Calculated properties

r2SCAN+U gives V4Ag3O12 [P2/c] a bulk elastic modulus of 44 GPa.

r2SCAN+rVV10 gives Cs2SCl6 [Fm-3m] a bulk elastic modulus of 16 GPa.

r2SCAN meta-GGA gives Ag7InP8O28 [C2] a bulk elastic modulus of 94 GPa.

r2SCAN+rVV10 gives BaNbS3 [P63/mmc] a bulk elastic modulus of 57 GPa.